formula; space group; functional; colour CIELAB (L*); colour CIELAB (a*); colour CIELAB (b*); colour CIELAB (C*)
NiPtCuIn; F-43m; r²SCAN; 81; -1; 7; 7
Ga6Mg22Sr; #225; r²SCAN; 89; -1; -1; 2